First-principles data

We ran r2SCAN+D4+SOC on C₂H₁₂B₂N₂ [P2₁/c] (remark: doubtful) and found that its electron band mass is 1.26 m0.
We ran DFT-PBEsol on Ag₆SbPS₆ [R3] and found that its electron band mass is 0.40 m0.
When brannerite-type zinc metavanadate [C2/m] (+2% [001] uniaxial strain, lateral dimensions fixed) is calculated with vdW-DF-cx (remark: doubtful), the electron band mass is 1.68 m0.
We ran rVV10 on ZrSO [Pnma] (remark: doubtful) and found that its electron band mass is 2.98 m0.
We ran r2SCAN+rVV10 on H₂Ca₂O₃ [P3̄m1] (ε_[112̄0] = +1.6%, uniaxial) and found that its electron band mass is 0.52 m0.
When C₄H₆N₄O₃Se₂ [P1̄] (cell parameters taken from C₄H₆N₄O₃S₂) is calculated with rVV10, the electron band mass is 2.05 m0.
When BeP2 [P21/c] (at 5 GPa) is calculated with DFT-r2SCAN (remark: doubtful), the electron band mass is 0.42 m0.
When BaTa₂As₂O₁₁ [R3̄m] is calculated with DFT-r2SCAN, the electron band mass is 0.68 m0.
We ran DFT (LDA) on cinnabar-type mercury(II) selenide and found that its electron band mass is 1.19 m0. When HgSe (sphalerite, F-43m) is measured, the electron mass is 0.029 m_e.
When NaAlSiS4 [I-4] (on the lattice of AgAlSiS4) is calculated with DFT-PBEsol (remark: doubtful), the electron band mass is 0.86 m0.
We ran DFT-PBEsol on B₂PAs [R3m] (+2.4% biaxial strain parallel to (101̄0), zero out-of-plane strain) and found that its electron band mass is 0.30 m0.
We ran rev-vdW-DF2 on C6N4 [P21/c] (+0.8% biaxial strain in the (010) plane) and found that its electron band mass is 1.48 m0.
We ran r2SCAN+rVV10 on SnZnS₂ [P6₃mc] and found that its electron band mass is 0.48 m0.
When GdYO4 [Cm] (on the lattice of LuYO4) is calculated with DFT-HSE06, the electron band mass is 0.95 m0.
We ran DFT-r2SCAN on HfZr₂SiC₄ [P3m1] (pressurized to 10 GPa) and found that its electron band mass is 0.52 m0.
When MgCdHg2S4 [Pmm2] is calculated with DFT-PBEsol, the electron band mass is 0.09 m0.
We ran r2SCAN+D3(BJ) on α-O [C2/m] (at 4.5 GPa) and found that its electron band mass is 1.55 m0.
We ran PBEsol+D3(BJ)-ATM on K₄WO₅ [I4] (under biaxial strain of +1% in the (110) plane) and found that its electron band mass is 0.77 m0.
We ran optB88-vdW on KIrS₂ [R3̄m] and found that its electron band mass is 0.41 m0.
When BaCa4Bi2O2 [Pmm2] is calculated with DFT-PBEsol (remark: doubtful: the gap is so narrow that the bands may be inverted), the electron band mass is 0.12 m0.
When PbCd3S4 [Pm] is calculated with PBEsol+D3(BJ), the electron band mass is 0.26 m0.
We ran GLLB-SC on Ba₂CdAs₂ [Ibam] (cell parameters taken from Ba₂MgAs₂) and found that its electron band mass is 0.58 m0.
When C₁₆H₄Cl₄N₄ [P1̄] (pressurized to 4 GPa) is calculated with DFT (LDA), the electron band mass is 1.40 m0.
We ran r2SCAN+rVV10 on C₅FeO₅ [C2/c] (pressurized to 3 GPa) and found that its electron band mass is 3.24 m0.
When ordered Sn₀.₅Ge₀.₅S₀.₅Te₀.₅ [Pm] (ε_[010] = +3%, uniaxial) is calculated with TPSS, the electron band mass is 0.24 m0.
When double perovskite LiLa₂TaO₆ is calculated with r2SCAN+D3(BJ)-ATM, the electron band mass is 2.16 m0.
When ordered Ba₁.₅Sr₀.₅GeO₄ [Amm2] is calculated with DFT-PBEsol, the electron band mass is 0.42 m0.
When ordered Sn₀.₂₅Si₀.₇₅O₂ [Immm] is calculated with DFT-r2SCAN, the electron band mass is 0.36 m0.
When CH₄N₂O [P2₁2₁2] (pressurized to 1 GPa) is calculated with HISS, the electron band mass is 1.96 m0.
When Tl₂SeCl₄Br₂ [I4/mmm] (under biaxial strain of -1.5% in the (001) plane) is calculated with DFT-HSE06, the electron band mass is 0.53 m0.
We ran vdW-DF on Zn₃SSeTe [Imm2] (ε_[010] = -3%, uniaxial) and found that its electron band mass is 0.13 m0.
When KScC₂O₆ [R3̄] is calculated with DFT-PBEsol, the electron band mass is 1.18 m0.